DFT results

Pd2Al3 (space group P-3m1), free-standing 1.03 nm diameter [10-10] nanowire, 38 atoms per repeat, as Al22Pd16, 300 K, current along the wire | PBEsol + non-self-consistent spin-orbit coupling on rescaled r2SCAN geometries (remark: not checked against measurements) | ballistic conductance: 2.79 G₀ | ballistic conductance per cross-sectional area: 0.263 ×10¹⁵ S/m² | ratio to the bulk's ballistic conductance per area: 0.463 | ratio to the bulk's conductivity (at the same constant relaxation time): 0.172